At the WC level, a (001)-oriented surface of orthorhombic Pt-Sn compound PtSn4 (#68) (12.7 Å slab) (remark: doubtful: it includes the strain energy of another functional's geometry) shows a surface energy per unit area of 0.80 J/m².
At the PET-OMat-S (machine-learned potential) level, a (11-20)-oriented surface of rhombohedral Co-Fe compound CoFe (#166) (6.2 Å slab) shows a surface energy per unit area of 2.45 J/m².
At the PBE+D3(BJ) level, alpha-CsPbI3 (Pm-3m) shows a hole eff. mass (directional harmonic avg.) of 0.130 mₑ.
According to PBEsol, a sheet of CrCl3 has a largest local magnetic moment (spin contribution) of 2.631 μ_B.